DFT results

the oxidative addition reaction RhCl(CO) + H2 → RhH2Cl(CO) in the gas phase was studied in ωB97X-D3(BJ) (remark: spin-contaminated), where its ΔS‡ (298 K, 1 bar, singlet path, vs. separated reactants) equals -44.0 J/(mol K) and its zero-point energy of the singlet transition state relative to the separated reactants equals 0.9 kJ mol⁻¹. Within transition-state theory on rev-vdW-DF2//r2SCAN+rVV10, the reaction O-H* + Ru(EtCp)2 → O-Ru(EtCp)* + EtCpH (Ru(EtCp)2 = bis(ethylcyclopentadienyl)ruthenium) at a full inhibitor layer of butyltrihydroxysilane (bound by Si(nBu)(OH)3 → SiC4H11O3* + H*; 2.8 per nm²), less one molecule per cell, on methylated a-SiO2 (SiOCH model) with 2.8 Si-CH3 and 1.4 OH per nm² (surface cell area 1.45 nm², p = 10 Pa) (remark: not checked against measurements; one patch of a glass that a learned potential made; the slab may have a lower form; with estimated vibrations) is found to have a log k (base 10, k in s⁻¹) for the surface reaction from the adsorbed state at 250 °C of -13.4.